triclinic HgAuI₃ in P1̄, #2 | r2SCAN+rVV10 | formation energy from the elements -0.17 eV atom⁻¹